orthorhombic FrRbAu₂ [Amm2] was studied in r²SCAN shifted to the HSE06 gap, where its refractive index at 589 nm (along a) equals 2.78, its refractive index at 589 nm (along b) equals 2.62 and its refractive index at 589 nm (along c) equals 2.48.
Within r²SCAN+rVV10 shifted to the HSE06 gap, triclinic C₁₆H₁₆N₂O₅Zn [P1̄] is found to have a refractive index at 589 nm (at 48° from b) of 1.66, a refractive index at 589 nm (at 34° from a) of 1.72 and a refractive index at 589 nm (at 24° from c) of 1.79.
Eu2IBr3 [P63mc] was studied in r²SCAN+rVV10 shifted to the HSE06 gap, where its refractive index at 589 nm (across c) equals 1.92 and its refractive index at 589 nm (along c) equals 1.81.
Within r²SCAN+rVV10 shifted to the HSE06 gap, triclinic C₃₁H₂₄N₉O [P1] is found to have a refractive index at 589 nm (at 53° from c) of 1.25, a refractive index at 589 nm (at 25° from a) of 1.41 and a refractive index at 589 nm (at 31° from b) of 1.96.
Within r²SCAN shifted to the HSE06 gap, orthorhombic PbHo₂S₄ [Pnma] is found to have a refractive index at 589 nm (along a) of 2.79, a refractive index at 589 nm (along b) of 2.82 and a refractive index at 589 nm (along c) of 2.80.
K3Sc2CrSe6 [C2/m] was studied in r²SCAN+rVV10 shifted to the HSE06 gap, where its refractive index at 589 nm (perpendicular to the ab plane) equals 2.55, its refractive index at 589 nm (along b) equals 3.09 and its refractive index at 589 nm (along a) equals 3.09.
Within r²SCAN shifted to the HSE06 gap, NaCuZrSe3 [Pnma] is found to have a refractive index at 589 nm (along a) of 2.90, a refractive index at 589 nm (along b) of 3.50 and a refractive index at 589 nm (along c) of 3.55.
Within r²SCAN+U+rVV10 shifted to the HSE06 gap, monoclinic MnI₂·2H₂O [C2/m] is found to have a refractive index at 589 nm (along b) of 1.83, a refractive index at 589 nm (at 40° from a) of 1.92 and a refractive index at 589 nm (at 48° from c) of 2.01.
trigonal RbScGeBr₆ [P312] was studied in r²SCAN+rVV10 shifted to the HSE06 gap, where its refractive index at 589 nm (across c) equals 2.07 and its refractive index at 589 nm (along c) equals 1.95.
trigonal TbTmGeCl₂ [P3m1] was studied in r²SCAN+rVV10 shifted to the HSE06 gap, where its refractive index at 589 nm (across c) equals 2.18 and its refractive index at 589 nm (along c) equals 3.15.
Within r²SCAN+rVV10 shifted to the HSE06 gap, triclinic C₁₀H₂₃NOZn [P1̄] is found to have a refractive index at 589 nm (at 30° from a) of 1.60, a refractive index at 589 nm (at 22° from b) of 1.61 and a refractive index at 589 nm (at 46° from c) of 1.62.
Within r²SCAN shifted to the HSE06 gap, triclinic BaNb₂F₁₂ [P1] is found to have a refractive index at 589 nm (at 20° from c) of 1.52, a refractive index at 589 nm (at 32° from b) of 1.54 and a refractive index at 589 nm (nearly perpendicular to the bc plane) of 1.56.
Within r²SCAN shifted to the HSE06 gap, KRaSiO3(OH) [P21] is found to have a refractive index at 589 nm (perpendicular to the ab plane) of 1.64, a refractive index at 589 nm (along b) of 1.65 and a refractive index at 589 nm (along a) of 1.65.
rhombohedral K₄La₃YS₈ [R3̄m] was studied in r²SCAN+rVV10 shifted to the HSE06 gap, where its refractive index at 589 nm (across c) equals 2.29 and its refractive index at 589 nm (along c) equals 2.15.
Within r²SCAN+rVV10 shifted to the HSE06 gap, triclinic C₁₂H₁₁ClN₄O₄ [P1̄] is found to have a refractive index at 589 nm (at 22° from b) of 1.55, a refractive index at 589 nm (at 34° from a) of 1.95 and a refractive index at 589 nm (at 38° from c) of 2.06.
Within r²SCAN shifted to the HSE06 gap, LiCuRhF6 [C2/c] is found to have a refractive index at 589 nm (along b) of 1.76, a refractive index at 589 nm (at 28° from c) of 1.82 and a refractive index at 589 nm (at 29° from a) of 1.88.
trigonal RhSCl [P3m1] was studied in r²SCAN+rVV10 shifted to the HSE06 gap, where its refractive index at 589 nm (across c) equals 3.47 and its refractive index at 589 nm (along c) equals 2.77.
monoclinic LiBe₂PH₂ [P2₁/m] was studied in r²SCAN shifted to the HSE06 gap, where its refractive index at 589 nm (at 28° from c) equals 2.17, its refractive index at 589 nm (along b) equals 2.34 and its refractive index at 589 nm (at 55° from a) equals 2.35.
Within r²SCAN shifted to the HSE06 gap+SOC, orthorhombic RbPb₂LaCl₈ [Pmmm] is found to have a refractive index at 589 nm (along a) of 2.01, a refractive index at 589 nm (along b) of 2.02 and a refractive index at 589 nm (along c) of 2.02.
monoclinic SrScBS₄ [P2₁/m] was studied in r²SCAN shifted to the HSE06 gap, where its refractive index at 589 nm (at 35° from c) equals 2.49, its refractive index at 589 nm (along b) equals 2.56 and its refractive index at 589 nm (at 18° from a) equals 2.61.
Within r²SCAN+rVV10 shifted to the HSE06 gap, monoclinic C₁₉H₁₉NS [P2₁] is found to have a refractive index at 589 nm (at 26° from c) of 1.75, a refractive index at 589 nm (at 28° from a) of 1.76 and a refractive index at 589 nm (along b) of 2.01.
Within r²SCAN+U+rVV10 shifted to the HSE06 gap, triclinic vanadium tetrachloride [P1̄] is found to have a refractive index at 589 nm (at 30° from c) of 1.99, a refractive index at 589 nm (at 37° from b) of 2.02 and a refractive index at 589 nm (at 41° from a) of 2.08.
Within r²SCAN shifted to the HSE06 gap, orthorhombic BiMg₂O₂(AsO₄) [Cmcm] is found to have a refractive index at 589 nm (along a) of 1.91, a refractive index at 589 nm (along b) of 1.86 and a refractive index at 589 nm (along c) of 1.94.
Within r²SCAN shifted to the HSE06 gap, Na2SiP2 [Ibam] is found to have a refractive index at 589 nm (along a) of 2.64, a refractive index at 589 nm (along b) of 2.63 and a refractive index at 589 nm (along c) of 2.99.
hexagonal ordered LaI₁.₅Cl₁.₅ [P6̄] was studied in r²SCAN+rVV10 shifted to the HSE06 gap, where its refractive index at 589 nm (across c) equals 2.21 and its refractive index at 589 nm (along c) equals 2.22.
Within r²SCAN+rVV10 shifted to the HSE06 gap, monoclinic C₁₈H₁₃BrO₂S [P2₁] is found to have a refractive index at 589 nm (at 3° from a) of 1.72, a refractive index at 589 nm (along b) of 2.01 and a refractive index at 589 nm (nearly perpendicular to the ab plane) of 3.02.
Rb2SnO3 [Cmcm] was studied in r²SCAN shifted to the HSE06 gap, where its refractive index at 589 nm (along a) equals 1.76, its refractive index at 589 nm (along b) equals 1.76 and its refractive index at 589 nm (along c) equals 1.78.
Within r²SCAN+rVV10 shifted to the HSE06 gap, orthorhombic Rb₂NaAlSb₂ [Ibam] is found to have a refractive index at 589 nm (along a) of 3.40, a refractive index at 589 nm (along b) of 3.20 and a refractive index at 589 nm (along c) of 3.49.
monoclinic KNaAgSb [P2₁/m] was studied in r²SCAN+rVV10 shifted to the HSE06 gap, where its refractive index at 589 nm (at 37° from c) equals 2.97, its refractive index at 589 nm (along b) equals 4.00 and its refractive index at 589 nm (at 49° from a) equals 4.34.
Within r²SCAN+rVV10 shifted to the HSE06 gap, monoclinic SrB₂Br₈ [C2/c] is found to have a refractive index at 589 nm (nearly perpendicular to the bc plane) of 1.84, a refractive index at 589 nm (at 7° from c) of 1.86 and a refractive index at 589 nm (along b) of 1.86.
Within r²SCAN+rVV10 shifted to the HSE06 gap, hexagonal UHBr₂ [P6₃/mmc] is found to have a refractive index at 589 nm (across c) of 2.48 and a refractive index at 589 nm (along c) of 2.16.
Within r²SCAN+U shifted to the HSE06 gap, triclinic CuFeF₅ [P1̄] is found to have a refractive index at 589 nm (at 42° from a) of 1.49, a refractive index at 589 nm (at 42° from b) of 1.57 and a refractive index at 589 nm (at 35° from c) of 1.61.